Calculated properties

Formula, Space group, System, Theory, Remark, Result
amorphous InGaZnO4, -, "Zn atom (bonded to 5 O; 3.93 Å from the defect) at interstitial H (charge +1; as a hydroxyl; nearest metals Zn at 2.5 Å, Ga at 2.5 Å, In at 2.6 Å, In at 3.4 Å and In at 3.4 Å)", r²SCAN, "not checked against measurements; a learned potential made the glass; without the cell's charged background, about 0.2 eV higher per unit of positive charge; with the core hole its sign may differ", initial-state Zn 1s binding-energy shift (relative to its element's mean in the defect-free film) 0.12 eV; initial-state Zn 1s binding-energy shift (relative to the same atom without the defect) 0.08 eV
amorphous In-Ga mixed oxide with a molar In-to-Ga ratio of 2:1, -, "Ga atom (neighbours O at 1.83, 1.85 and 1.88 Å; H at 1.60 Å; nearest metal Ga at 3.10 Å; 1.6 Å from the defect) at an O vacancy holding one H (charge 0; as H on metal; the missing O was bonded to 2 In and 2 Ga; nearest metals Ga at 1.9 Å, Ga at 2.1 Å, In at 2.2 Å, In at 2.6 Å and Ga at 3.4 Å)", LAK on r²SCAN geometries, a learned potential made the glass; it may ionize in a larger cell; this form is never the stable one in HSE06, net s spin on the atom (in its PAW sphere) 0.020 electrons; net p spin on the atom (in its PAW sphere) 0.025 electrons; net d spin on the atom (in its PAW sphere) 0.002 electrons
adsorbate-free Si(100) with p(2×2) dimer buckling, -, "reaction Si3H8 → SiH2(SiH3)* + SiH3*, A = 1.18 nm² per cell", HSE06-D3(BJ)//r²SCAN+rVV10, not checked against measurements, reaction energy (from the separated reactants to the adsorbed products) -3.06 eV
Mo, Im-3m, "H-N pair (interstitial H and interstitial N), 108-site supercell, 3.22 Å apart, sharing 1 host neighbour, H beside 4 Mo, N beside 6 Mo", RPBE on rescaled r²SCAN geometries, "not checked against measurements; the interaction reaches far, so further shells and periodic images may matter", binding energy (positive if they attract) 0.042 eV